DFT results

compound & symmetry & case & functional & remark & result \\
\hline
ZrMn₂O₆ & P3̄1m, #162 & external pressure of 2.5 GPa & DFT-LDA & not the ground state & maximum local spin moment 2.341 Bohr magnetons \\
CsAuF₆ & R3̄m, #166 & biaxially strained by -1% in the (0001) plane & PBE0-1/3+SOC & - & calculated lowest direct band-gap energy E_dir 6.484 eV; strain-induced change in total energy 0.344 meV per atom; mean biaxial stress (tension positive) -0.291 GPa \\
Cd₃Hg₃Se₂S₄ & Cm, #8 & - & r2SCAN+rVV10 & - & hole effective mass m_h* harmonically averaged over directions 0.164 m_e \\
AuPSeS & P1 & - & MS-B86bl & doubtful: it includes the strain energy of another functional's geometry & formation energy per atom 0.0 eV atom⁻¹ \\
Au₃TlTiS₄ & P4̄3m, #215 & - & r²SCAN & - & electron effective mass 0.33 m_e \\
Ti6ZnTe2 & P-62m & - & GGA-PBEsol & doubtful & phonon resistivity ρ_ph perpendicular to c at T = 300 K 193.8 μΩ-cm; c-axis electron-phonon resistivity at 300 K 103.1 μΩ-cm; λ 0.390; average distance an electron travels between collisions at 300 K 2.788 nm \\
SiP & I4mm, #107 & - & GGA-PBEsol & - & room-temperature resistivity 4 μΩ-cm \\
ordered In₀.₂Al₀.₈P & I4̄, #82 & - & PET-OMAD-S (machine-learned potential) & - & G_Hill 38.94 GPa; modulus of elasticity (Hill average) 100.4 GPa; C11 122.6 GPa; C12 52.72 GPa; C13 61.99 GPa; C33 113.8 GPa \\
PtAgCuAl & P4₂/mmc, #131 & - & r²SCAN & - & formation energy per atom -0.4 eV atom⁻¹ \\
Ru4Zn2SnGe & P4/mmm & - & SevenNet-l3i5 (machine-learned potential) & - & G_Hill 39.23 GPa; modulus of elasticity (Hill average) 110.2 GPa; C11 249.2 GPa; C12 151.7 GPa; C13 171.4 GPa; C33 239.1 GPa \\
MgTiRhIn & F4̄3m, #216 & - & DFT-LDA & - & C44 76.68 GPa; Voigt-Reuss-Hill Poisson ratio ν_VRH 0.367; longitudinal acoustic velocity (polycrystalline average) 5.094 km s⁻¹; S-wave velocity of the polycrystalline material 2.336 km s⁻¹; Θ_D (elastic) 312.4 K \\
Cu₃AgGe₂S₄Te₂ & P1, #1 & - & SG4 & - & energy of mixing ΔE_mix (reference states: Ag₂GeS₂Te and Cu₂GeS₂Te, both in space group Imm2) 2.893 meV per atom \\
NbTiN2 & Pmc21 & on the lattice of NbMoN2 & r²SCAN & - & average DOS within approximately ±0.2 eV of the Fermi level 0.608 states/eV per atom \\
SrAg₂S₂ & P3̄m1, #164 & - & DFT-LDA & doubtful & static dielectric constant 14 \\
Ca₄Bi₂O & I4/mmm, #139 & +3% shear deformation between [100] and [001] & DFT-LDA & - & strain-induced change in total energy 1.774 meV per atom; stress in shear 0.762 GPa \\
FrAuSe & Cmcm, #63 & - & r²SCAN & - & mass per unit volume 6.574 g/cc; average nearest-neighbor distance ⟨d_NN⟩ 2.878 angstrom; unit cell dimension a 5.489 angstrom; b 15.84 angstrom; lattice parameter c 5.798 angstrom; mean distance d_avg of the 2 nearest atoms from the Se site 2.458 angstrom \\
Mn₂CoGe & F4̄3m, #216 & +1.5% uniaxial deformation along [001] & DFT-LDA & - & cell volume per atom 11 Å³/atom \\
InGeGaTe₃ & I4mm, #107 & biaxially strained by +2% in the (100) plane & r²SCAN & - & lattice parameter c 19.50 angstrom; mass per unit volume 6.121 g/cc; average nearest-neighbor distance ⟨d_NN⟩ 2.882 angstrom; minimum distance from Ge to its nearest neighbors 2.759 angstrom; longest Ge bond length in the first coordination shell 2.995 angstrom; out-of-plane strain normal to (100) -1.308 % \\
Nb₅Ni & Cmmm, #65 & - & r²SCAN & - & longest Ni bond length in the first coordination shell 3.304 angstrom \\
TiMo₃Se₂Te₆ & P3m1, #156 & - & HSE & doubtful: it includes the strain energy of another functional's geometry & formation energy per atom -0.5 eV atom⁻¹ \\
ordered W₀.₂₅Mo₀.₇₅ & Cmmm, #65 & - & GGA-PBEsol & - & lowest zone-center optical phonon frequency (negative if imaginary) 103.8 cm⁻¹; λ 0.390; average distance an electron travels between collisions at 300 K 13.21 nm \\
Mg₃Cu₂In & P4/mmm, #123 & biaxially strained by +0.75% in the (001) plane & r²SCAN & doubtful: the k-mesh, or the interpolation on it, may be too coarse; without LO-TO splitting & highest Γ-point phonon frequency 264 cm⁻¹ \\
Sc₄CuRuAg₄ & Cmmm, #65 & - & HSE & doubtful: the cell and its end members may not have kept one structure & energy of mixing ΔE_mix (reference states: Sc₂RuAg₂ and Sc₂CuAg₂, both in space group I4/mmm) 14.42 meV per atom \\
ordered LaP₀.₇₅Sb₀.₂₅ & Cmmm, #65 & - & PBEsol+SOC & - & average DOS within approximately ±0.2 eV of the Fermi level 0.134 states/eV per atom \\